Formula; Symmetry; System; Functional; Remark; Result
(100)-oriented Sr₂O₅I surface; C2; d_slab = 4.5 Å; SevenNet-0 (machine-learned potential); -; surface energy σ 0.9 J/m2
SbSeCl; P6₃mc; As_Se, sublattice concentration 1/18; rVV10; doubtful: the moment doesn't fit the electron count, so bands are partly filled on this k-mesh; "theoretical largest eigenvalue gap in the neighborhood of the Fermi level 0.667 eV; theoretical highest occupied to lowest unoccupied eigenvalue gap 0.000 eV"
lithium ruthenium bismuth oxide (LiRuBi₂O₆); P2₁/c; -; vdW-DF-cx; "not the ground state; doubtful: the moment doesn't fit the electron count, so bands are partly filled on this k-mesh"; max. atomic spin moment ms 1.601 μ_B
zinc-blende gallium nitride; -; Mn_Ga, sublattice concentration 1/16; DFT-PBEsol; -; "total magnetization of the cell 4 μ_B; max. atomic spin moment ms 3.172 μ_B"
Ta-Rh-Pt compound Ta₅Rh₄Pt; P4/mmm; (101) slab, d_slab = 11.2 Å; AM05; -; work function 3.8 eV
ordered Cs₀.₅Rb₀.₅MgBi; P4mm; Va_Rb×, 24-site supercell, all Δμ = 0 relative to the elemental phases; r2SCAN+D3(BJ)-ATM; -; E_f 1.9 eV
Zr7C2N5; C2/m; neutral N vacancy (site 1 of 3), 42-atom cell; r2SCAN+SOC; -; electronic density of states near the Fermi level (within about 0.4 eV) 0.260 states/eV per atom
calcium copper germanide (Ca₂Cu₃Ge); P6₃/mmc; Va_Cu×, 36-atom supercell; DFT-r2SCAN; -; "average outward relaxation of the first-neighbor shell around the defect 0.027 angstrom; largest displacement of a host atom 0.188 angstrom"
barium vanadium fluoride (BaVF₆); R3̄m; (112̄0) slab, d_slab = 7.4 Å; r2SCAN+rVV10; doubtful: it includes the strain energy of another functional's geometry; surface energy σ 0.4 J/m2
Sr₂SbBr; R3̄m; Va_Sb×, 28-atom supercell; TASK; doubtful; total magnetization of the cell 1.001 μ_B
Fe4CoPdNi2; I4mm; -; DFT-r2SCAN; -; atomic volume 12 Å3/atom
Ag-In-Sn compound Ag₁₂In₆Sn; R3̄; In_Ag× (10-fold site), 38-atom supercell; DFT-PBEsol; -; electronic density of states near the Fermi level (within about 0.4 eV) 0.288 states/eV per atom